DFT results

DFT-r2SCAN predicts that polar orthorhombic (Pca21) Hf0.5Zr0.5O2 with Pb on 9.38% of the cation sites and compensating vacancies on 4.69% of the O sites (stress-free, one quasi-random Zr15Hf14Pb3O61 cell) (remark: not checked against measurements) has a K_VRH of 160 GPa and a modulus of rigidity (Hill average) of 85 GPa.
DFT-PBEsol gives polar orthorhombic (Pca21) Hf0.5Zr0.5O2 with Mn on 9.38% of the cation sites and compensating vacancies on 4.69% of the O sites (stress-free, one quasi-random Zr15Hf14Mn3O61 cell) (remark: not checked against measurements) a K_VRH of 189 GPa and a modulus of rigidity (Hill average) of 81 GPa.
r2SCAN+rVV10 predicts that ZrO2 in the monoclinic P21/c phase with cation-site fractions of 3.12% La and 3.12% Al and a compensating O-site vacancy fraction of 1.56% (stress-free, Zr30LaAlO63 SQS supercell, one configuration) (remark: not checked against measurements) has a K_VRH of 176 GPa and a modulus of rigidity (Hill average) of 85 GPa.
r2SCAN+rVV10 gives monoclinic P21/c ZrO2 co-doped with Y (12.5%) and Ta (12.5%) on the cation sublattice (stress-free, Zr24Y4Ta4O64 SQS supercell, one configuration) (remark: not checked against measurements) a K_VRH of 154 GPa and a modulus of rigidity (Hill average) of 90 GPa.
DFT-PBEsol gives polar orthorhombic ZrO2 (space group Pca2_1) with 3.12% of the cations replaced by Mg and 3.12% by Mo (stress-free, Zr30MgMoO64 SQS supercell, one configuration) (remark: not checked against measurements) a K_VRH of 191 GPa and a modulus of rigidity (Hill average) of 98 GPa.
r2SCAN+rVV10 gives Cr-doped m-ZrO2 (P21/c), 6.25 cat% Cr, with 1.56% compensating O vacancies (stress-free, Zr30Cr2O63 SQS supercell, one configuration) (remark: not checked against measurements) a K_VRH of 190 GPa and a modulus of rigidity (Hill average) of 87 GPa.
r2SCAN+rVV10 gives polar orthorhombic (Pca21) HfO2 with Te on 12.5% of the cation sites (stress-free, one quasi-random Hf28Te4O64 cell) (remark: not checked against measurements) a K_VRH of 211 GPa and a modulus of rigidity (Hill average) of 109 GPa.
DFT-PBEsol gives ZrO2 in the polar orthorhombic Pca2_1 structure doped with Sn at 3.12% of cation sites and containing uncompensated O vacancies at 1.56% of O sites (stress-free, Zr31SnO63 SQS supercell, one configuration) (remark: not checked against measurements) a K_VRH of 194 GPa and a modulus of rigidity (Hill average) of 98 GPa.